When FeRh2Pt [P4/mmm] is calculated with HISS, the electronic density of states near the Fermi level (within about 0.4 eV) is 0.432 states/eV per atom, the spin polarization near E_F is 18.63 % and the largest local magnetic moment (spin contribution) is 3.766 μ_B.
When a neutral hydrogen interstitial defect in Pd2P [P31m] (27-atom supercell) is calculated with DFT (LDA), the electronic density of states near the Fermi level (within about 0.4 eV) is 0.469 states/eV per atom.
When a neutral O interstitial in WC-type ZrSe [P-6m2] (54-atom cell) is calculated with DFT-PBEsol, the electronic density of states near the Fermi level (within about 0.4 eV) is 0.189 states/eV per atom.
When neutral antisite gallium on the yttrium sublattice in YGa5Al [P4/mmm] (28-atom supercell) is calculated with r2SCAN+SOC, the electronic density of states near the Fermi level (within about 0.4 eV) is 0.365 states/eV per atom.
When ZrTi3C2S2 [P3m1] is calculated with SCAN+rVV10, the electronic density of states near the Fermi level (within about 0.4 eV) is 0.287 states/eV per atom.
We ran DFT-PBEsol on HfTiFe2Ir2Ga2 [P-4m2] and found that its electronic density of states near the Fermi level (within about 0.4 eV) is 0.347 states/eV per atom.
We ran DFT-r2SCAN on Hf4Zr3C7 [R-3m] and found that its electronic density of states near the Fermi level (within about 0.4 eV) is 0.133 states/eV per atom.
We ran BEEF-vdW on Ti2Ir2Au [P4/mbm] and found that its electronic density of states near the Fermi level (within about 0.4 eV) is 0.627 states/eV per atom.
When zirconium at the hafnium position in HfCoAl2 [P4/mmm] (1 of 8 replaced) is calculated with DFT-r2SCAN, the electronic density of states near the Fermi level (within about 0.4 eV) is 0.508 states/eV per atom and the largest local magnetic moment (spin contribution) is 0.863 μ_B.
We ran DFT-r2SCAN on Ta4InC2As [P-6m2] and found that its electronic density of states near the Fermi level (within about 0.4 eV) is 0.361 states/eV per atom.
We ran DFT-r2SCAN on a neutral scandium vacancy in MgSc2RuC [P4/mmm] (30-atom supercell) and found that its electronic density of states near the Fermi level (within about 0.4 eV) is 0.418 states/eV per atom.
We ran OFR2 on TiHf2NbC4 [R3m] and found that its electronic density of states near the Fermi level (within about 0.4 eV) is 0.227 states/eV per atom.